crystal; system; method; remark; ground-state Hf partial charge from intrinsic atomic orbitals [e]
amorphous SiO2 with an orthorhombic HfO2(100) overlayer; "Hf atom (bonded to 6 O at 2.04 to 2.28 Å; 0.9 Å into the orthorhombic HfO2 from the interface) in a stack"; HSE06; one small model of the interface; 1.65